Computed values

Task: estimate the r²SCAN+rVV10 with HSE06 band edges result for TbMg(100) on In<sub>2</sub>Ge<sub>2</sub>O<sub>7</sub>(110) (remark: this method failed a lab check: a barrier's change between two metals on one substrate; 4f levels left out).
Answer: electron barrier -0.29 eV and hole barrier 4.17 eV